DFT results

[r2SCAN] Ca2IrPt3Ge4 [P-4m2]: E_form = -0.81 eV atom⁻¹
[HSE06] Sr2ZnBiAs [P21/m]: calculated energy gap = 0.65 eV
[r2SCAN] V2NiB2 [P4/mbm]: B–B nearest-neighbor distance = 1.76 Å, shortest Ni–B bond length = 2.19 Å, shortest V–B bond length = 2.24 Å
[r2SCAN+rVV10] La3SnO [C2/m]: volume-normalized absorption cross section of a small nanosphere in water (400–700 nm) = 21 μm²/μm³, volume-normalized absorption cross section of a small nanosphere in water (700–1350 nm) = 7.4 μm²/μm³
[r2SCAN shifted to the HSE06 gap] BiO2 [Pmc21]: calculated onset energy in excess of the band gap E_g = 0.30 eV, photon energy at which the direct absorption coefficient reaches 10 μm⁻¹ = 2.27 eV, direct absorption coefficient at 589 nm = 2.0 per μm, maximum theoretical PV efficiency for a 0.5-micrometer-thick absorber (direct absorption only) = 17.3 %
[r2SCAN] Rh2AuZn3 [Cmmm]: elastic stiffness constant C11 = 283 GPa, elastic stiffness constant C12 = 109 GPa, elastic stiffness constant C13 = 148 GPa, elastic stiffness constant C22 = 272 GPa, elastic stiffness constant C23 = 147 GPa, elastic stiffness constant C33 = 221 GPa
[r2SCAN+U shifted to the HSE06 gap] Ni2Mn3V(PO4)6 [P1]: refractive index at 589 nm at 5° to the c axis = 2.03, index of refraction at 589 nm along a principal axis tilted 5° from a = 2.06, refractive index n along b* at 589 nm = 2.27
[r2SCAN] TiSbS2 [R-3m]: E_form = -1.02 eV atom⁻¹
[r2SCAN+rVV10] BaLaCu2Sb2 [P-3m1]: E_form = -0.87 eV atom⁻¹
[r2SCAN] NiRuGaAl [Pmmm]: unscreened plasma frequency = 4.85 eV, rms band velocity at the Fermi level = 7.02 ×10⁵ m/s, interconnect figure of merit ρλ = 16.5 ×10⁻¹⁶ Ω m², ħω_p,min = 4.71 eV, plasma frequency along the direction where it is highest = 5.04 eV, resistivity scaling figure of merit ρλ for the best axis = 15.7 ×10⁻¹⁶ Ω m²
[r2SCAN] Sc2Fe3Co [R-3m]: shortest Fe–Co bond length = 2.47 Å, shortest Sc–Fe bond length = 2.89 Å
[HSE06] CaAg2InCl8 [P2/m]: magnitude of the largest Ag magnetic moment within atomic spheres = 0.21 μ_B, magnitude of the largest Cl magnetic moment within atomic spheres = 0.14 μ_B